Computed values

PET-MAD-S 1.6 (machine-learned potential) run on monoclinic Pt3PdSi4 (space group Pm, #6), neutral interstitial hydrogen atom (H_i), 32-atom simulation cell, with respect to the elemental phases finished: ΔE_f = 1.49 eV
SCAN run on monoclinic ordered Sn0.1Si0.4Ge0.5 (space group Cm, #8), neutral interstitial germanium (Ge_i), 30-atom simulation cell, with respect to the elemental phases (remark: doubtful: it includes the strain energy of another functional's geometry) finished: ΔE_f = 3.57 eV
r2SCAN run on SrC2-II (space group C2/c), neutral C vacancy, 24-atom cell, Sr-rich finished: ΔE_f = 2.89 eV
PBEsol run on rhombohedral InGaAl2O6 (space group R3, #146), neutral vacant gallium site (Va_Ga), 40-atom simulation cell, with respect to the elemental phases (remark: doubtful: it includes the strain energy of another functional's geometry) finished: ΔE_f = 8.95 eV
PBEsol run on trigonal Sn3STe2 (space group P-3m1, #164), neutral vacant tellurium site (Va_Te), 24-atom simulation cell, with respect to the elemental phases (remark: doubtful) finished: ΔE_f = 1.98 eV
r2SCAN run on cubic potassium tantalate, neutral vacant potassium site (Va_K), 35-atom simulation cell, with respect to the elemental phases finished: ΔE_f = 4.95 eV
PBEsol run on Cd2SSe (space group R3m), neutral S interstitial, 28-atom cell, from the pure elements finished: ΔE_f = 1.26 eV
r2SCAN run on hexagonal NbWTe4 (space group P-6m2, #187), neutral tungsten on the niobium site (W_Nb), 24-atom simulation cell, with respect to the elemental phases (remark: doubtful: it includes the strain energy of another functional's geometry) finished: ΔE_f = 1.11 eV
PET-OMat-S (machine-learned potential) run on tetragonal Na2Zn2AsSb (space group P4mm, #99), neutral antimony on the arsenic site (Sb_As), 24-atom simulation cell, with respect to the elemental phases finished: ΔE_f = 0.30 eV
PET-OMAD-S (machine-learned potential) run on C15 HfZn2 (space group Fd-3m, #227), neutral interstitial boron atom (B_i), 24-atom simulation cell, Zn-rich chemical potentials finished: ΔE_f = 1.34 eV
LDA run on monoclinic Bi2Sb2S3Te3 (space group Cm, #8), neutral tellurium on the sulfur site (Te_S) (site 3 of 3), 30-atom simulation cell, with respect to the elemental phases (remark: doubtful: it includes the strain energy of another functional's geometry) finished: ΔE_f = 0.15 eV
EAM (force field) run on monoclinic silver (Ag) (space group C2/m, #12), neutral lattice vacancy (Va_Ag) (site 1 of 2), 27-atom simulation cell, with respect to the elemental phases finished: ΔE_f = 0.97 eV
SevenNet-0 (machine-learned potential) run on orthorhombic Hf3Ti3N4O6 (space group Amm2, #38), neutral vacant oxygen site (Va_O) (next to 4 Ti), 48-atom simulation cell, with respect to the elemental phases finished: ΔE_f = 4.84 eV
PET-OMat-S (machine-learned potential) run on rhombohedral ordered CoGe0.25Si0.75 (space group R3, #146), neutral vacant cobalt site (Va_Co) (next to 6 Co, 1 Ge and 6 Si), 32-atom simulation cell, with respect to the elemental phases finished: ΔE_f = 1.38 eV
MACE-MPA-0 (machine-learned potential) run on MgZnO2 (space group P3m1), neutral Zn vacancy, 36-atom cell, from the pure elements finished: ΔE_f = 4.13 eV
revPBE run on YNbO4 (space group P2/c), neutral H interstitial, 24-atom cell, from the pure elements (remark: doubtful: it includes the strain energy of another functional's geometry) finished: ΔE_f = 2.04 eV